At the r2SCAN+rVV10 level, LiBiMgBr6 (space group P-31c) shows a magnitude of CQ(Bi) of 22.7 MHz, a frequency of the uppermost Bi NQR line of 3.79 MHz, a zz component of the Mg electric-field-gradient tensor in its principal axis system of -0.044 ×10²¹ V/m², an asymmetry parameter of the electric field gradient at Mg of 0.00, a magnitude of CQ(Mg) of 0.212 MHz and a frequency of the uppermost Mg NQR line of 0.064 MHz. According to r2SCAN+rVV10, NaZn2GaBr6 (space group C2/c, monoclinic) has a magnitude of CQ(Zn) of 7.48 MHz, a frequency of the uppermost Zn NQR line of 2.00 MHz, a zz component of the Ga electric-field-gradient tensor in its principal axis system of 0.90 ×10²¹ V/m², an asymmetry parameter of the electric field gradient at Ga of 0.78, a magnitude of CQ(Ga) of 3.73 MHz and a frequency of the uppermost Ga NQR line of 2.04 MHz. At the r2SCAN+rVV10 level, K2NaTlP2 (space group Ibam, orthorhombic) shows a magnitude of CQ(Na) of 1.67 MHz, a frequency of the uppermost Na NQR line of 0.848 MHz, a zz component of the Tl electric-field-gradient tensor in its principal axis system of 3.71 ×10²¹ V/m², an asymmetry parameter of the electric field gradient at Tl of 0.26, a zz component of the P electric-field-gradient tensor in its principal axis system of -8.31 ×10²¹ V/m² and an asymmetry parameter of the electric field gradient at P of 0.01. At the r2SCAN+rVV10 level, FrPbAs (space group R3m, rhombohedral) shows a magnitude of CQ(As) of 62.5 MHz and a frequency of the uppermost As NQR line of 31.3 MHz. According to r2SCAN+U+rVV10, SrCoCl4 (space group I4_1/a, tetragonal) has a magnitude of CQ(Co) of 30.0 MHz, a frequency of the uppermost Co NQR line of 6.42 MHz, a zz component of the Cl electric-field-gradient tensor in its principal axis system of 9.32 ×10²¹ V/m², an asymmetry parameter of the electric field gradient at Cl of 0.50, a magnitude of CQ(Cl) of 18.4 MHz and a frequency of the uppermost Cl NQR line of 9.58 MHz. According to r2SCAN meta-GGA, SrCa2Ge6 (space group P6/mmm, hexagonal) has a magnitude of CQ(Ca) of 0.255 MHz, a frequency of the uppermost Ca NQR line of 0.055 MHz, a zz component of the Ge electric-field-gradient tensor in its principal axis system of -6.45 ×10²¹ V/m², an asymmetry parameter of the electric field gradient at Ge of 0.21, a magnitude of CQ(Ge) of 30.6 MHz and a frequency of the uppermost Ge NQR line of 5.07 MHz. According to r2SCAN+rVV10, C20H12ClNO4S (space group P-1, triclinic) has a magnitude of CQ(S) of 32.8 MHz, a frequency of the uppermost S NQR line of 18.7 MHz, a zz component of the Cl electric-field-gradient tensor in its principal axis system of 34.2 ×10²¹ V/m², an asymmetry parameter of the electric field gradient at Cl of 0.08, a magnitude of CQ(Cl) of 67.5 MHz and a frequency of the uppermost Cl NQR line of 33.8 MHz. At the r2SCAN meta-GGA level, HfZr2Rh (space group Cmcm, orthorhombic) shows a magnitude of CQ(Zr) of 20.3 MHz, a frequency of the uppermost Zr NQR line of 5.47 MHz, a zz component of the Rh electric-field-gradient tensor in its principal axis system of 11.6 ×10²¹ V/m² and an asymmetry parameter of the electric field gradient at Rh of 0.26. According to r2SCAN meta-GGA, CsNaGeF6 (space group Pbcm, orthorhombic) has a magnitude of CQ(Na) of 0.808 MHz, a frequency of the uppermost Na NQR line of 0.460 MHz, a zz component of the Ge electric-field-gradient tensor in its principal axis system of -1.66 ×10²¹ V/m², an asymmetry parameter of the electric field gradient at Ge of 0.57, a magnitude of CQ(Ge) of 7.85 MHz and a frequency of the uppermost Ge NQR line of 1.27 MHz. At the r2SCAN meta-GGA level, BaAg2MgV2O8 (space group P-3) shows a magnitude of CQ(V) of 0.228 MHz and a frequency of the uppermost V NQR line of 0.049 MHz. According to r2SCAN meta-GGA, HfNbO4 (space group P2_1/c, monoclinic) has a magnitude of CQ(Nb) of 42.6 MHz and a frequency of the uppermost Nb NQR line of 7.01 MHz. At the r2SCAN meta-GGA level, SrCa2Cu2Ge2 (space group R-3m) shows a magnitude of CQ(Ca) of 2.46 MHz, a frequency of the uppermost Ca NQR line of 0.528 MHz, a zz component of the Cu electric-field-gradient tensor in its principal axis system of 8.35 ×10²¹ V/m², an asymmetry parameter of the electric field gradient at Cu of 0.00, a magnitude of CQ(Cu) of 44.4 MHz and a frequency of the uppermost Cu NQR line of 22.2 MHz.